{"compound": "(11-20)-oriented Pb2SnS2Te surface", "space_group": "P-3m1", "system": "thickness t = 4.3 Å", "method": "PET-MAD-S 1.6 (machine-learned potential)", "surface energy [J/m2]": 0.15}
{"compound": "(110)-oriented Ta3W4Mo surface", "space_group": "P4/mmm", "system": "thickness t = 4.5 Å", "method": "PBEsol", "surface energy [J/m2]": 3.25}
{"compound": "cotunnite (PbCl2)", "system": "(110) face, thickness t = 7.2 Å", "method": "PBEsol", "surface energy [J/m2]": 0.24}
{"compound": "RbVBr3", "space_group": "P63/mmc", "system": "(10-10) surface, 19.0 Å film", "method": "r²SCAN", "surface energy [J/m2]": 0.10}
{"compound": "(0001)-oriented Ir surface", "space_group": "P63/mmc", "system": "thickness t = 6.6 Å", "method": "WC", "remark": "doubtful: it includes the strain energy of another functional's geometry", "surface energy [J/m2]": 2.68}
{"compound": "(110)-oriented RhAl8 surface", "space_group": "I4/mmm", "system": "thickness t = 11.9 Å", "method": "rev-vdW-DF2", "remark": "doubtful: it includes the strain energy of another functional's geometry", "surface energy [J/m2]": 1.12}
{"compound": "(100)-oriented Cs2CuBrCl6 surface", "space_group": "I4/mmm", "system": "thickness t = 15.0 Å", "method": "LDA", "remark": "doubtful: it includes the strain energy of another functional's geometry", "surface energy [J/m2]": 0.21}
{"compound": "Hf2S", "space_group": "P-3m1", "system": "(11-20) surface, 5.1 Å film", "method": "r²SCAN", "surface energy [J/m2]": 1.81}